Calculated properties

Task: estimate the LAK on r2SCAN geometries result for an In atom (neighbours O at 2.03, 2.11, 2.14, 2.20 and 2.22 Å; nearest metal In at 3.19 Å; 4.32 Å from the defect) at an O vacancy holding one H (charge 0; as H on metal; the missing O was bonded to 1 In, 1 Ga and 1 Zn; nearest metals Zn at 1.7 Å, In at 2.1 Å, Ga at 2.5 Å, Zn at 3.2 Å and Zn at 3.5 Å) in a-InGaZnO4 model prepared by cooling at 270 K/ps (remark: a learned potential made the glass; this form is never the stable one in HSE06).
Answer: net s spin on the atom (in its PAW sphere) 0.002 electrons, net p spin on the atom (in its PAW sphere) 0.001 electrons and net d spin on the atom (in its PAW sphere) 0.001 electrons

Q: What does r2SCAN+rVV10 give for the reaction SiH3Cl(g) → SiH3* + Cl* (dissociative adsorption) at two neighbouring top atoms (bare Si and bare Si) on H-covered Si(111) surface, apart from the reacting sites (1.15 nm² cell)?
A: The Si-Si distance at the transition state (a bond that the reaction forms) is 3.17 Å, the Cl-Si distance at the transition state (a bond that the reaction forms) is 2.35 Å, the Si-Cl distance at the transition state (a bond that the reaction breaks) is 2.22 Å and the lower bound on the transition state's imaginary frequency is 142 cm-1.

Q: What does r2SCAN+rVV10 give for N2/bixbyite-Y2O3(111) (clean surface) (coverage 0.52 per nm², intact)?
A: The deformation energy of the surface is 0.00 eV, the deformation energy of the adsorbate is 0.00 eV, the interaction energy of the deformed adsorbate and surface is -0.30 eV, the nonlocal dispersion term of the adsorption energy is -0.10 eV, the zero-point energy change on adsorption is 0.03 eV and the highest harmonic wavenumber of the adsorbate is 2415 cm-1.

Q: What does DD-PBE0 on HSE06 geometries give for Au substituting for Si (Au(Si)) in α-quartz silica (No. 154) (charge -2, spin 1/2, about C1 symmetry, nucleus: Si with 4 O at 1.56 to 1.65 Å, 3.35 Å from the atom with the most spin) (remark: the isotropic part lacks core polarization)?
A: The isotropic ²⁹Si hyperfine coupling a is -3.85 MHz and the axial ²⁹Si hyperfine coupling b (A∥ = a + 2b) is -1.80 MHz.

Q: What does ωB97X-D3(BJ) give for the gas-phase reaction Hf(CH3O)(MeCp)2(CH3) + Si(OH)(NH2)3 → Hf(OSi(NH2)3)(CH3O)(MeCp)2 + CH4 (second reactant: a molecular model of a silanol on nitride; surface modeled: silicon nitride)?
A: The activation entropy at 298 K and 1 bar (from separated reactants, singlet path) is -226.8 J/(mol K) and the zero-point contribution to the activation enthalpy (from separated reactants, singlet path) is 0.9 kJ/mol.

Task: estimate the DFT (r2SCAN) result for a Ga atom (bonded to 4 O; 3.05 Å from the defect) at interstitial H (charge +1; as a hydroxyl; nearest metals In at 2.6 Å, In at 2.8 Å, In at 2.8 Å, In at 3.0 Å and Ga at 3.1 Å) in amorphous 2:1:1 indium-gallium-zinc oxide (remark: not checked against measurements; a learned potential made the glass; without the cell's charged background, about 0.2 eV higher per unit of positive charge; with the core hole its sign may differ).
Answer: initial-state Ga 1s binding-energy shift (relative to its element's mean in the defect-free film) 0.05 eV and initial-state Ga 1s binding-energy shift (relative to the same atom without the defect) 0.02 eV

Q: What does rev-vdW-DF2 give for CHNH2(a) → CHNH(a) + H(a) on the Ru(10-15) facet (remark: this method missed its lab check)?
A: The activation barrier from the adsorbed reactant is 0.71 eV.

Q: What does transition-state theory with Eckart tunneling on CCSD(T)//ωB97X-D3(BJ) give for the ligand-exchange pathway from ScCl3 + SiH2I2 to ScCl2I + SiH2ClI in the gas phase (remark: not checked against measurements; its basis overbinds saddles with such heavy atoms, so the barrier is probably too low)?
A: The log10 of the rate constant in cm³ molecule⁻¹ s⁻¹ (100 °C, high-pressure limit) is -16.5, the log10 of the rate constant in cm³ molecule⁻¹ s⁻¹ (200 °C, high-pressure limit) is -16.2, the log10 of the rate constant in cm³ molecule⁻¹ s⁻¹ (300 °C, high-pressure limit) is -16.0 and the log10 of the rate constant in cm³ molecule⁻¹ s⁻¹ (400 °C, high-pressure limit) is -15.8.